With DFT-LDA, we obtain for a sheet of MgZnCl4 in C2/m (1 layer) a mean electron mass of 0.46 electron masses.
With DFT (PBEsol), we obtain for a 2D slab of W2MoTe4Se2 (remark: doubtful) a mean electron mass of 0.50 electron masses.
Calculations on In6AlGaP8 in P1 with DFT (PBE) yield a mean electron mass of 0.08 electron masses.
Calculations on Mg2Cd2HgTe5 in C2 with vdW-DF-cx yield a mean electron mass of 0.10 electron masses.
With r²SCAN+rVV10, we obtain for SnSSe in Cm a mean electron mass of 0.37 electron masses.
Calculations on ScBiO2Se in Cmcm with DFT-LDA yield a mean electron mass of 0.52 electron masses.
Calculations on Ge2SnN4 in R3m with r2SCAN meta-GGA yield a mean electron mass of 0.16 electron masses.
Calculations on MgHgZnTe3 in P3m1 with DFT (PBEsol) yield a mean electron mass of 0.04 electron masses.